Calculated properties

Compound & Space group & Theory & ΔE$_{f}$ [eV per atom] \\
\hline
Hf2 Pt1 V1 & P4/mmm & LDA & -0.5 \\
Hf2SbS & R3m & optB86b-vdW & -0.9 \\
As1 Hf1 Mg1 P1 & P2/m & LDA & -0.9 \\
Pd3 Sc2 Ti1 & Cmmm & PBEsol & -0.7 \\